Calculated properties

According to r2SCAN meta-GGA, AlFe2Ge (Fm-3m, no. 225) has a ΔHf of 0.03 eV per atom.

According to r2SCAN meta-GGA, BeCO3 (beryllium carbonate) (P3121, no. 152) has a ΔHf of -2.03 eV per atom. As measured, BeCO3 (phase not stated) has a formation enthalpy of -1024 kJ/mol.